CsI (R-3); PBE; density 1.79 g/cm³; energy above competing phases 107 meV/atom; cohesive energy 2.48 eV/atom [observed: CsI (Pm-3m): density 4.51 g/cm³ (298 K, unactivated), cohesive energy 128.3 kcal/mol (298 K)]
Fe2O3 (P-1); r2SCAN+U; density 4.83 g/cm³; energy above competing phases 69 meV/atom [observed: Fe2O3 (α, R-3c): density 5.24 g/cm³ (mineral)]